Computed values

BaCu2Zn3 [#63]; DFT-r2SCAN; ε2^inter(3 eV): 9.1; ε2^inter(5 eV): 4.1
Sr3In4Bi4 [Immm]; r²SCAN+rVV10; ε2^inter(0.5 eV): 34; ε2^inter(0.75 eV): 34; ε2^inter(1 eV): 27; ε2^inter(1.25 eV): 29; ε2^inter(1.5 eV): 23; ε2^inter(2 eV): 21
Sr4Bi2N [#139]; r²SCAN+rVV10; ε2^inter(0.5 eV): 23; ε2^inter(0.75 eV): 7.3; ε2^inter(1 eV): 6.5; ε2^inter(1.25 eV): 8.2; ε2^inter(1.5 eV): 0.62; ε2^inter(2 eV): 0.40
Ca2Zn4Ga3Al [#115]; DFT-r2SCAN; ε2^inter(3 eV): 17; ε2^inter(5 eV): 5.3
BaMgRhAl2 [P4/mmm]; DFT-r2SCAN; ε2^inter(3 eV): 18; ε2^inter(5 eV): 5.8
Ca2Ga2Si [C2/m]; DFT-r2SCAN; ε2^inter(0.5 eV): 28; ε2^inter(0.75 eV): 21; ε2^inter(1 eV): 19; ε2^inter(1.25 eV): 15; ε2^inter(1.5 eV): 13; ε2^inter(2 eV): 17
Ca2RhPt4Ge3 [#115]; DFT-r2SCAN; ε2^inter(3 eV): 9.3; ε2^inter(5 eV): 8.2
Zr2PdPt [#38]; DFT-r2SCAN; ε2^inter(3 eV): 11; ε2^inter(5 eV): 10
Co2PtSi4 [R-3m]; DFT-r2SCAN; ε2^inter(0.5 eV): 35; ε2^inter(0.75 eV): 20; ε2^inter(1 eV): 15; ε2^inter(1.25 eV): 18; ε2^inter(1.5 eV): 19; ε2^inter(2 eV): 14
Mg2Ir3Al9 [Cmcm]; DFT-r2SCAN; ε2^inter(0.5 eV): 61; ε2^inter(0.75 eV): 48; ε2^inter(1 eV): 34; ε2^inter(1.25 eV): 28; ε2^inter(1.5 eV): 19; ε2^inter(2 eV): 16
CaYPt2P2 [#164]; DFT-r2SCAN; ε2^inter(3 eV): 5.3; ε2^inter(5 eV): 8.4
YPd4P2 [#65]; DFT-r2SCAN; ε2^inter(0.5 eV): 61; ε2^inter(0.75 eV): 46; ε2^inter(1 eV): 30; ε2^inter(1.25 eV): 27; ε2^inter(1.5 eV): 21; ε2^inter(2 eV): 15
La5RuIr2 [#8]; DFT-r2SCAN; ε2^inter(3 eV): 15; ε2^inter(5 eV): 6.9
TiSe2 [#186]; r²SCAN+rVV10; ε2^inter(0.5 eV): 4.2; ε2^inter(0.75 eV): 11; ε2^inter(1 eV): 12; ε2^inter(1.25 eV): 15; ε2^inter(1.5 eV): 27; ε2^inter(2 eV): 8.0
A15 Ta3Au [#223]; DFT-r2SCAN; ε2^inter(0.5 eV): 74; ε2^inter(0.75 eV): 61; ε2^inter(1 eV): 60; ε2^inter(1.25 eV): 43; ε2^inter(1.5 eV): 33; ε2^inter(2 eV): 30
CaAu2Bi2 [#11]; r²SCAN+rVV10; ε2^inter(3 eV): 15; ε2^inter(5 eV): 5.6